Computed values

| Crystal | System | Functional | Remark | Result |
|---|---|---|---|---|
| hexagonal NbSi2 (10-11)/orthorhombic ZnSiN2 (010) stack | - | r2SCAN+rVV10 with HSE06 band edges | this method failed a lab check: a barrier's change between two metals on one substrate | electron Schottky barrier 2.33 eV; hole Schottky barrier 2.55 eV |
| BaZrxHf1−xO3 (x = 0.75)/BaSnO3 on a (001) BaZr0.75Hf0.25O3 substrate | - | a dielectric-dependent hybrid with spin–orbit coupling | this method failed a lab check: barrier for electrons | conduction band offset ΔEc (positive if lower in the first layer) -2.674 eV |
| P-421c Pd4S(100) on F-43m BeTe(110) | - | r2SCAN+rVV10 | this method failed a lab check: work of separation | work of separation 1.79 J/m^2 |
| YOF (0001)–Y (0001) interface | - | r2SCAN+rVV10 | this method failed a lab check: a work of adhesion's change between two substrates | work of separation 0.84 J/m^2; effective work of adhesion min(W_sep, 2γ_metal) 0.84 J/m^2; Young's contact angle 108 degrees |
| monoclinic CuAl (10-1)/body-centered cubic Ta (111) | - | r2SCAN+rVV10 | - | work of separation 4.49 J/m^2; shortest interatomic distance across the interface 2.56 Å; ΔΦ (film relative to the substrate) 0.39 eV |
| ζ-Fe2N-type V2C (111)/tetragonal Sr3SiO5 (101) | - | r2SCAN+rVV10 | - | shortest interatomic distance across the interface 1.78 Å; interface dipole Δ 1.36 eV |
| AlGaAs2 (110) contacted by HfMo2 | - | r2SCAN with HSE06 band edges | this method failed its lab check | electron Schottky barrier 0.66 eV; hole Schottky barrier 1.07 eV |
| tetragonal Hf2Si (101)/cubic La2Hf2O7 (110) | - | r2SCAN+rVV10 | - | shortest interatomic distance across the interface 1.94 Å; interface dipole Δ 1.11 eV |
| D8m W5Si3 (110)/TiO2 (100) (P42/mnm) stack | - | r2SCAN+rVV10 with HSE06 band edges | this method failed a lab check: a barrier's change between two metals on one substrate | electron Schottky barrier 0.45 eV; hole Schottky barrier 2.92 eV |
| trigonal GeO2 (10-10)/hexagonal WN (0001) | - | r2SCAN+rVV10 | this method missed its lab check | out-of-plane electronic dielectric constant of the film 2.99 |
| AlGaN2 (10-10) contacted by LaIr5 | - | r2SCAN | - | γ_int 0.73 J/m^2 |
| NaCl-type InTe (111)/orthorhombic FeP2 (001) | - | r2SCAN+rVV10 | - | shortest interatomic distance across the interface 2.49 Å; interface dipole Δ -0.80 eV |
| monolayer WSi2N4 on Cr(110) | - | r2SCAN+rVV10 | - | energy per unit area to separate the interface into unrelaxed slabs 0.929 J/m^2; vertical distance between the monolayer and the surface 2.196 Å; WF of the contact 5.061 eV; sheet-induced vacuum level shift -1.752 eV |
| interfacial In_Si in the abrupt model of SiO2 on Si(001) | 1.69×10¹⁴ per cm² | r2SCAN | includes band bending; an idealized interface; this method failed its lab check | upward shift of the SiO2 band edges relative to silicon caused by the dopant 0.16 eV |
| ZnO (0001) contacted by ScAg4 | - | r2SCAN with HSE06 band edges | this method failed its lab check | electron Schottky barrier -0.70 eV; hole Schottky barrier 3.20 eV |
| BeTe (110) contacted by HfSn | - | r2SCAN | - | γ_int 0.22 J/m^2 |